Simulation summary

[RPBE//rev-vdW-DF2] bond scission of adsorbed SiCl2CH3 that gives SiClCH3* and Cl* on copper (111): activation barrier relative to the adsorbed reactant = 0.37 eV
[CCSD(T)-corrected RPA+rSE//r2SCAN+rVV10] acetic acid adsorbed on α-cristobalite SiO2(101) with 4.9 F per nm², adsorbed without dissociation, 0.61/nm² (remark: not checked against measurements): E_ad (negative values indicate attraction to the surface) = -0.47 eV
[r2SCAN on r2SCAN+rVV10 geometries] O-covered Mo(110) (0.50 ML, threefold sites, 2×1), O atom (in CO; bonded to C) of reacted tricarbonyl(2,3-dimethylbutadiene)ruthenium (split into C8H10O2Ru (on Mo and O) and CO (on Mo)), θ = 0.89 nm⁻² (remark: other products may be lower): ground-state Bader charge of O = -1.14 e, Bader charge on core-ionised O, counting the hole's positive charge = -0.75 e, Bader electrons gained by the adsorbate upon core-hole creation (overestimates the charge transfer) = 0.98
[HSE06 ΔSCF on r2SCAN geometries] monoclinic zirconium oxide (P21/c), As replacing Zr (AsZr), charge -1, atom: O with 1 As at 1.86 Å and 2 Zr at 2.13 to 2.14 Å, 1.9 Å from the defect (remark: such values missed their lab check): O 1s XPS chemical shift vs. the equivalent site in the defect-free crystal = 0.46 eV, O 1s XPS chemical shift vs. the mean of all oxygen sites in the defect-free crystal = 0.21 eV